Calculations on the recoil ejection of Cl from the surface of clean Al(110) surface after addition of 1.1 Cl/nm² (PKA: outermost Cl with 1 Cl–Al bond to the surface, E_PKA = 4.867 eV, direction: outward normal, cell: 0.90 nm², temperature: 0 K, one trajectory) with r²SCAN molecular dynamics (remark: the fragment may still share charge with the slab where its flight was stopped) yield a local moment μ_Cl (within atomic spheres, t = 111.29 fs) of 0.39 Bohr magnetons.